PBEsol + Boltzmann transport with a constant mean free path run on intermetallic LaNi in No. 63, at the r2SCAN equilibrium geometry, lattice constants ordered a < c < b (remark: the same calculation in r2SCAN missed its lab check; so anisotropic that a polycrystal's value can lie far from the mean) finished: weak-field ordinary Hall coefficient at 295 K with the magnetic field along the a axis = -2.99 ×10⁻¹⁰ m³/C, initial slope dρ_H/dB of the ordinary Hall resistivity for B ∥ b at 295 K (negative if electron-like) = 0.140 ×10⁻¹⁰ m³/C, ordinary weak-field Hall coefficient at 295 K with the field along the c axis (negative for electron-like carriers) = -0.125 ×10⁻¹⁰ m³/C, direction-averaged ordinary low-field Hall coefficient R_H at 295 K (negative for electrons) = -0.991 ×10⁻¹⁰ m³/C
HSE06 + Boltzmann transport with a constant relaxation time run on intermetallic Cs4Au7Sn2 in No. 166, at the r2SCAN equilibrium geometry (remark: the same calculation in r2SCAN missed its lab check on Hall coefficients for a constant mean free path; a component's sign depends on the scattering that is assumed) finished: weak-field ordinary Hall coefficient at 295 K with the magnetic field along the a axis = -2.10 ×10⁻¹⁰ m³/C, ordinary weak-field Hall coefficient at 295 K with the field along the c axis (negative for electron-like carriers) = -28.9 ×10⁻¹⁰ m³/C, direction-averaged ordinary low-field Hall coefficient R_H at 295 K (negative for electrons) = -11.0 ×10⁻¹⁰ m³/C
LAK + Boltzmann transport with a constant relaxation time run on hafnium antimonide (HfSb) in No. 198, at the r2SCAN equilibrium geometry (remark: the same calculation in r2SCAN missed its lab check on Hall coefficients for a constant mean free path; the mean Hall coefficient's sign depends on the scattering that is assumed) finished: low-field ordinary Hall constant at 295 K (positive if hole-like) = -0.584 ×10⁻¹⁰ m³/C
RPBE + Boltzmann transport with electron-phonon scattering run on Li in Im-3m (remark: the same calculation in r2SCAN missed its lab check on Hall coefficients for a constant mean free path) finished: low-field ordinary Hall constant at 295 K (positive if hole-like) = -1.41 ×10⁻¹⁰ m³/C, phonon-limited μ_H(295 K) = 14 cm² V⁻¹ s⁻¹
RPBE + Boltzmann transport with electron-phonon scattering run on B32 LiZn (remark: the same calculation in r2SCAN missed its lab check on Hall coefficients for a constant mean free path) finished: low-field ordinary Hall constant at 295 K (positive if hole-like) = 1.18 ×10⁻¹⁰ m³/C, phonon-limited μ_H(295 K) = 13 cm² V⁻¹ s⁻¹
HSE06 + Boltzmann transport with a constant mean free path run on LiZnGe in P-6m2, r2SCAN structure (remark: the same calculation in r2SCAN missed its lab check; so anisotropic that a polycrystal's value can lie far from the mean) finished: weak-field ordinary Hall coefficient at 295 K with the magnetic field along the a axis = 10.6 ×10⁻¹⁰ m³/C, ordinary weak-field Hall coefficient at 295 K with the field along the c axis (negative for electron-like carriers) = 4.85 ×10⁻¹⁰ m³/C, direction-averaged ordinary low-field Hall coefficient R_H at 295 K (negative for electrons) = 8.67 ×10⁻¹⁰ m³/C
LAK + Boltzmann transport with a constant mean free path run on platinum germanide (PtGe2) in No. 58, relaxed using the r2SCAN functional, c the shortest axis and b the longest (remark: the same calculation in r2SCAN missed its lab check) finished: weak-field ordinary Hall coefficient at 295 K with the magnetic field along the a axis = 8.94 ×10⁻¹⁰ m³/C, initial slope dρ_H/dB of the ordinary Hall resistivity for B ∥ b at 295 K (negative if electron-like) = 2.88 ×10⁻¹⁰ m³/C, ordinary weak-field Hall coefficient at 295 K with the field along the c axis (negative for electron-like carriers) = 5.16 ×10⁻¹⁰ m³/C, direction-averaged ordinary low-field Hall coefficient R_H at 295 K (negative for electrons) = 5.66 ×10⁻¹⁰ m³/C
r²SCAN + Boltzmann transport with a constant mean free path run on YRh3C in Pm-3m, r2SCAN structure (remark: this method missed its lab check; the mean Hall coefficient's sign depends on the scattering that is assumed; the bands' parts of the mean Hall coefficient nearly cancel, so unequal scattering could change even its sign) finished: low-field ordinary Hall constant at 295 K (positive if hole-like) = -10.6 ×10⁻¹⁰ m³/C